Computed values

When orthorhombic Mn8Ge (Cmcm, #63) is calculated with r2SCAN meta-GGA, the heat of formation is -0.04 eV atom⁻¹.
We ran r2SCAN meta-GGA on a (10-11)-oriented rhombohedral Be27PoS26 surface (R3m, #160) (remark: may be polar) and found that its surface formation energy is 0.75 J m-2.
We ran r²SCAN+rVV10 on a (001)-oriented triclinic PaO2(OH)·3H2O surface (P-1, #2) and found that its IE (semilocal DFT) is 6.42 eV and its electron affinity χ from a semilocal functional is 2.94 eV.
When trigonal Ni4Co2O5(O2) (P-3m1, #164) is calculated with r²SCAN+U, the theoretical density is 6.31 g cm⁻³.
We ran r2SCAN meta-GGA on a (10-2)-oriented monoclinic Ni5Pt3 surface (P2/m, #10) and found that its surface formation energy is 2.08 J m-2.
We ran r²SCAN+rVV10 on a (100)-oriented tetragonal Ca3PbSe4 surface (I4/mmm, #139) and found that its VBM depth below vacuum is 4.45 eV.
When cubic Fe2Pd6B (Fm-3m, #225) is calculated with r2SCAN meta-GGA, the net magnetic moment μ is 0.00 μB/atom.
When tetragonal La2ZnO4 (I4/mmm, #139) is calculated with r2SCAN meta-GGA, the theoretical density is 6.60 g cm⁻³, the energy relative to the most stable decomposition products is 69 meV per atom and the cohesive energy is 5.99 eV atom⁻¹.